compound  symmetry  system  functional  remark  result
Mo2Ru2CoIrSi6  Fmm2  sheared by +2.4% between the [010] and [001] axes  GGA-PBEsol  -  average DOS within approximately ±0.4 eV of the Fermi level 0.447 states/eV per atom; elastic strain energy 0.899 meV per atom; σ_shear 0.871 GPa
TiMoSi2  C2/m  -  r²SCAN  -  average DOS within approximately ±0.2 eV of the Fermi level 0.600 states/eV per atom; average Fermi velocity 4.975 10⁵ m/s; free-carrier plasma energy averaged over all directions 5.748 eV; bulk resistivity × MFP, directional mean 8.683 10⁻¹⁶ Ω m²
Cs2GeF4Br2  I4/mmm  -  HSE12s  -  computed energy gap 5.64 eV
Zr3Au2Cd  P4/mmm  -  r²SCAN  -  bulk resistivity × MFP, c direction 13.07 10⁻¹⁶ Ω m²
PdCu4  I4/m  -  PET-OMat-S (machine-learned potential)  without LO-TO splitting  highest Γ-point phonon frequency 218 cm⁻¹
MgBiSbF12  P1  -1.5% (001) biaxial strain  HSE12  -  computed smallest valence-to-conduction band gap at the same k-point 5.554 eV
ordered ZnS0.2Se0.8  R3m  +2.4% (11-20) biaxial strain  GGA-PBEsol  doubtful  static dielectric constant 10.6
Mn4Co3Ni  P4/mmm  -  r²SCAN  without LO-TO splitting  highest Γ-point phonon frequency 316 cm⁻¹
Hf3W2  R-3m  lattice parameters set to Ta3W2 values  DFT-LDA  -  average DOS within approximately ±0.2 eV of the Fermi level 0.901 states/eV per atom
Ge2Si3C2  R3m  at 4 GPa  HSE  -  V/N 14.4 Å3/atom
ordered PbSe0.5Te0.5  P4/nmm  -  DFT-LDA  -  V/N 30.5 Å3/atom
SrMgAg2Zn2  P-3m1  -  PET-OMat-S (machine-learned potential)  -  E_f -0.25 eV atom⁻¹
Ag2Sn3  P-3m1  -  HSEsol  -  wavenumber of the lowest-lying optical phonon at the Brillouin zone centre (negative if imaginary) 50.21 cm⁻¹
In3Zn2Sn  P4/mmm  -  GGA-PBEsol  -  computed energy gap 0.00 eV
IrCu7  P4/mmm  -  PET-OMAD-S (machine-learned potential)  -  E_f 0.06 eV atom⁻¹
Hf5Mo  Cmmm  -  HSE  -  computed energy gap 0.00 eV
ordered Hf0.5Zr0.5O2  I-4m2  +0.75% (001) biaxial strain  DFT-LDA  -  computed energy gap 3.88 eV
La3ZnIn2  P4/mmm  -  HSE  -  bulk elastic modulus 49 GPa
wurtzite MgSe  -  -  GGA-PBEsol  -  maximum zone-centre phonon frequency ω_max of the modelled cell 288.1 cm⁻¹
Ag2TaAsO6  P-1  -  mBJ  -  computed energy gap 3.05 eV
KNaTeBr2Cl4  C2  -  r2SCAN+D3(BJ)-ATM  -  one-third of the trace of the high-frequency dielectric tensor 3.144; direction-averaged n(0) 1.773
OsGa3  P42/mnm  +2.4% (001) biaxial strain  HSE  -  computed energy gap 1.12 eV
Ca2MgTeO6  C2/m  -  DFT-LDA  doubtful  directionally averaged hole effective mass (harmonic mean) 1.779 m_e
YCu2GeP  I4mm  -  HSE12s  -  average DOS within approximately ±0.2 eV of the Fermi level 0.365 states/eV per atom